DFT results

NaSmO₂ in I4₁/amd was studied in r2SCAN+SOC, where its computed band gap equals 1.07 eV.
Ba₂GaSi₅In₂ in Amm2 was studied in DFT-HSE06, where its density of states within about 0.4 eV of the Fermi level equals 0.266 states/eV per atom.